Simulation summary

Q: What does DFT (r2SCAN) give for LaYMg2Au4 (space group No. 166)?
A: The principal component of the electric field gradient at the lanthanum site is -4.91 ×10²¹ V/m², the electric field gradient asymmetry η at the lanthanum nucleus is 0.00, the La quadrupolar coupling magnitude is 24.5 MHz, the highest-frequency La NQR line is 5.24 MHz, the principal component of the electric field gradient at the yttrium site is -2.41 ×10²¹ V/m² and the electric field gradient asymmetry η at the yttrium nucleus is 0.00.

Task: estimate the r2SCAN+rVV10 result for La2SnSb4 (space group No. 115).
Answer: principal component of the electric field gradient at the lanthanum site 6.02 ×10²¹ V/m², electric field gradient asymmetry η at the lanthanum nucleus 0.05, La quadrupolar coupling magnitude 30.0 MHz, highest-frequency La NQR line 6.42 MHz, principal component of the electric field gradient at the tin site -0.59 ×10²¹ V/m² and electric field gradient asymmetry η at the tin nucleus 0.00

Task: estimate the DFT (r2SCAN) result for NaLiCO3 (space group No. 189).
Answer: principal component of the electric field gradient at the sodium site 1.46 ×10²¹ V/m², electric field gradient asymmetry η at the sodium nucleus 0.42, Na quadrupolar coupling magnitude 3.67 MHz, highest-frequency Na NQR line 1.89 MHz, principal component of the electric field gradient at the lithium site -0.185 ×10²¹ V/m² and electric field gradient asymmetry η at the lithium nucleus 0.33

Task: estimate the DFT (r2SCAN) result for CaCu2Al3 (space group No. 63).
Answer: principal component of the electric field gradient at the calcium site 1.33 ×10²¹ V/m², electric field gradient asymmetry η at the calcium nucleus 0.59, Ca quadrupolar coupling magnitude 1.31 MHz, highest-frequency Ca NQR line 0.270 MHz, principal component of the electric field gradient at the copper site -2.21 ×10²¹ V/m² and electric field gradient asymmetry η at the copper nucleus 0.39

Q: What does r2SCAN+U give for Bi2MnRuO8 (space group No. 65)?
A: The principal component of the electric field gradient at the bismuth site is -20.1 ×10²¹ V/m², the electric field gradient asymmetry η at the bismuth nucleus is 0.92, the Bi quadrupolar coupling magnitude is 205 MHz, the highest-frequency Bi NQR line is 31.7 MHz, the principal component of the electric field gradient at the manganese site is 0.65 ×10²¹ V/m² and the electric field gradient asymmetry η at the manganese nucleus is 0.66.

Q: What does DFT (r2SCAN) give for CaRh2B2 (space group No. 70)?
A: The principal component of the electric field gradient at the calcium site is 2.62 ×10²¹ V/m², the electric field gradient asymmetry η at the calcium nucleus is 0.01, the Ca quadrupolar coupling magnitude is 2.58 MHz, the highest-frequency Ca NQR line is 0.554 MHz, the principal component of the electric field gradient at the rhodium site is 9.40 ×10²¹ V/m² and the electric field gradient asymmetry η at the rhodium nucleus is 0.07.

Q: What does DFT (r2SCAN) give for Zr6CrIn2 (space group No. 189)?
A: The principal component of the electric field gradient at the chromium site is 5.19 ×10²¹ V/m², the electric field gradient asymmetry η at the chromium nucleus is 0.14, the Cr quadrupolar coupling magnitude is 18.8 MHz, the highest-frequency Cr NQR line is 9.43 MHz, the principal component of the electric field gradient at the indium site is 17.3 ×10²¹ V/m² and the electric field gradient asymmetry η at the indium nucleus is 0.01.

Q: What does DFT (r2SCAN) give for Ca2Pd9As3 (space group No. 15)?
A: The principal component of the electric field gradient at the calcium site is 1.26 ×10²¹ V/m², the electric field gradient asymmetry η at the calcium nucleus is 0.66, the Ca quadrupolar coupling magnitude is 1.24 MHz and the highest-frequency Ca NQR line is 0.253 MHz.

Task: estimate the DFT (r2SCAN) result for Sn2ClF3 (space group No. 198).
Answer: principal component of the electric field gradient at the chlorine site -2.19 ×10²¹ V/m², electric field gradient asymmetry η at the chlorine nucleus 0.00, Cl quadrupolar coupling magnitude 4.32 MHz, highest-frequency Cl NQR line 2.16 MHz, principal component of the electric field gradient at the fluorine site 9.51 ×10²¹ V/m² and electric field gradient asymmetry η at the fluorine nucleus 0.41

Task: estimate the r2SCAN+rVV10 result for C7H4INO4 (space group P21/c).
Answer: principal component of the electric field gradient at the nitrogen site -2.28 ×10²¹ V/m², electric field gradient asymmetry η at the nitrogen nucleus 0.27, N quadrupolar coupling magnitude 1.13 MHz, highest-frequency N NQR line 0.921 MHz, principal component of the electric field gradient at the iodine site 120 ×10²¹ V/m² and electric field gradient asymmetry η at the iodine nucleus 0.12

Task: estimate the DFT (r2SCAN) result for Ti2Ge3Si (space group No. 20).
Answer: principal component of the electric field gradient at the silicon site -3.87 ×10²¹ V/m² and electric field gradient asymmetry η at the silicon nucleus 0.41

Q: What does r2SCAN+rVV10 give for Y(NO3)3 (space group No. 14)?
A: The principal component of the electric field gradient at the yttrium site is -3.54 ×10²¹ V/m² and the electric field gradient asymmetry η at the yttrium nucleus is 0.58.

Task: estimate the DFT (r2SCAN) result for AlCrRhO6 (space group No. 102).
Answer: principal component of the electric field gradient at the aluminum site -0.63 ×10²¹ V/m², electric field gradient asymmetry η at the aluminum nucleus 0.57, Al quadrupolar coupling magnitude 2.24 MHz, highest-frequency Al NQR line 0.637 MHz, principal component of the electric field gradient at the chromium site 6.06 ×10²¹ V/m² and electric field gradient asymmetry η at the chromium nucleus 0.86

Q: What does DFT (r2SCAN) give for Ti3Nb (space group No. 59)?
A: The principal component of the electric field gradient at the niobium site is -3.71 ×10²¹ V/m², the electric field gradient asymmetry η at the niobium nucleus is 0.67, the Nb quadrupolar coupling magnitude is 28.7 MHz and the highest-frequency Nb NQR line is 4.61 MHz.

Q: What does DFT (r2SCAN) give for PbTiTeO6 (space group No. 163)?
A: The principal component of the electric field gradient at the tellurium site is 1.20 ×10²¹ V/m², the electric field gradient asymmetry η at the tellurium nucleus is 0.00, the principal component of the electric field gradient at the oxygen site is 9.04 ×10²¹ V/m², the electric field gradient asymmetry η at the oxygen nucleus is 0.38, the O quadrupolar coupling magnitude is 5.59 MHz and the highest-frequency O NQR line is 1.63 MHz.

Task: estimate the r2SCAN+rVV10 result for K8AuI3Br4 (space group R-3m).
Answer: principal component of the electric field gradient at the iodine site -2.66 ×10²¹ V/m², electric field gradient asymmetry η at the iodine nucleus 0.73, I quadrupolar coupling magnitude 44.2 MHz and highest-frequency I NQR line 12.2 MHz